## tellurium trioxide (R-3c), point defect Sn_Te, sublattice concentration 1/8
r2SCAN results
net spin moment of the cell: 2 μB
largest spin moment on one atom: 0.194 μB

## Hf2TaS4Se2 (P3m1), point defect Se_Ta^{×}, 36-atom simulation cell
r2SCAN+rVV10 results
density of states within about 0.4 eV of the Fermi level: 0.224 states/eV per atom

## Ta7Cr6 (R-3m)
MACE-MPA-0 (machine-learned potential) results
shear modulus (Hill average): 57.70 GPa
Young's modulus (Hill average): 158.9 GPa
elastic constant C11: 309.9 GPa
elastic constant C12: 180.3 GPa
elastic constant C13: 173.4 GPa
elastic constant C33: 274.6 GPa

## Ga5Ge(010) surface (Cmmm), 6.0 Å slab
r2SCAN results
mean distance to the nearest neighbour: 2.792 Å
distance between the film's outermost nuclei: 4.155 Å
shortest distance between two atoms: 2.744 Å

## ordered Ge2.5Si1.5C3 (Cm), point defect Al_Si (site 3 of 3), sublattice concentration 1/9
r2SCAN+SOC results
density of states within about 0.4 eV of the Fermi level: 0.130 states/eV per atom

## Al4ZrTiO10 (Amm2), neutral O vacancy (next to 2 Al and 2 Ti), 48-atom cell
HSE06 results
calculated widest gap near the Fermi level: 2.874 eV
calculated gap between filled and empty levels: 2.423 eV

## WTiO4(100) surface (P21212), 4.6 Å slab
HSE06 results
calculated band gap: 1.51 eV

## WSnO4 (P213), point defect In_Sn, sublattice concentration 1/4
r2SCAN results
lattice constant a: 7.308 Å
mean distance from the doped site to its 3 nearest neighbours: 2.211 Å
change in volume per atom: -1.672 %

## Ga4AlN2P3, (11-20) film, about 7 Å thick (on the ordered crystal's own axes), with Sb for the outermost P
PBEsol results
electron affinity: 3.95 eV

## barium iron tantalate (P4/mmm), point defect V_O^{×} (next to 1 Fe and 1 Ta), 30-atom cell, μi = μi(pure element)
r2SCAN results
remark: not the ground state; doubtful: the run may have ended in a false, metastable or unconverged electronic or spin state
defect formation energy: 4.95 eV

## GaAlSb2 (Pmn21)
HSE06 results
calculated band gap: 1.06 eV

## Ti6Ta2Mo (P-3)
r2SCAN-L results
remark: doubtful: it includes the strain energy of another functional's geometry
energy of formation: 0.02 eV/atom

## TaNiGa(10-10) surface (P-62m), 16.3 Å slab
HISS results
calculated band gap: 0.00 eV

## Na4MoN2O2 (P-1), neutral O vacancy (4-fold site), 36-atom cell
LDA results
calculated widest gap near the Fermi level: 1.538 eV
calculated gap between filled and empty levels: 1.538 eV

## akimotoite (magnesium metasilicate), point defect Sb_Mg, sublattice concentration 1/14
optB86b-vdW results
calculated widest gap near the Fermi level: 2.513 eV
calculated gap between filled and empty levels: 0.840 eV
experimental value: undoped MgSiO3 (enstatite, Pbca): band gap 8.8 eV (300 K, normal-incidence specular reflectance)

## Cu2CrSe4 (I-42m), nanosheet, 3L
r2SCAN results
ionization energy: 5.12 eV

## TiRu2NiAl2 (P4mm), Ga substituting for Al (next to 5 Al, 4 Ni, 4 Ru and 1 Ti), 1 in 8
r2SCAN results
density of states within about 0.4 eV of the Fermi level: 0.381 states/eV per atom

## Zr3AlN2 (P63/mmc), point defect C_N, sublattice concentration 1/12
r2SCAN results
density of states within about 0.4 eV of the Fermi level: 0.422 states/eV per atom

## Hf3VAl2C2 (P3m1), point defect Vac_Al^{×} (next to 6 Al and 6 Hf), 32-atom simulation cell
HSE12s results
remark: doubtful
net spin moment of the cell: 4.293 μB

## AuCuIn (I4mm)
PET-OMat-S (machine-learned potential) results
energy of formation: -0.07 eV/atom

## Sc2Se2Te (Immm)
LDA results
calculated smallest direct gap: 1.109 eV

## TaWN (P3m1), point defect V_N^{×}, 27-atom cell, μi = μi(pure element)
PBEsol results
remark: doubtful
defect formation energy: 0.38 eV

## NaBa2RuO6 (Fm-3m), (110) surface, 8.7 Å film
r2SCAN+rVV10 results
net moment: 0.10 μB/atom

## SrMg5S6 (C2/m)
r2SCAN results
mean electron mass: 0.47 m_e

## Sc6MnGa5(001) surface (Immm), 20.8 Å slab
HSE06 results
calculated band gap: 0.00 eV

## Hf4GePN2(11-20) surface (P-6m2), 4.9 Å slab
r2SCAN+SOC results
remark: doubtful: it includes the strain energy of another functional's geometry
surface energy: 1.82 J/m2

## Sc6Ga2N (Fm-3m)
PET-MAD-S 1.6 (machine-learned potential) results
longitudinal speed of sound in a polycrystal: 5.848 km/s
transverse speed of sound in a polycrystal: 3.178 km/s
elastic Debye temperature: 396.9 K

## wurtzite CdSe (P63mc), Fe substituting for Cd, 1 in 18
r2SCAN+rVV10 results
remark: doubtful: the moment doesn't fit the electron count, so bands are partly filled on this k-mesh
calculated widest gap near the Fermi level: 1.016 eV
calculated gap between filled and empty levels: 0.000 eV
experimental value: undoped CdSe (hexagonal, P63mc): band gap 1.7 eV

## ordered ScP0.25As0.25Sb0.5 (P2/m), point defect As_P^{×}, 32-atom simulation cell
BEEF-vdW results
density of states within about 0.4 eV of the Fermi level: 0.230 states/eV per atom

## Mg7Sn (I4/mmm), (100) surface, 8.9 Å film
optB88-vdW results
work function: 3.24 eV

## V2RhPt3 (Pmm2)
PET-OMat-S (machine-learned potential) results
bulk modulus: 230 GPa

## Ta3W5 (Im-3m), point defect N_i^{×}, 32-atom simulation cell
HISS results
density of states within about 0.4 eV of the Fermi level: 0.376 states/eV per atom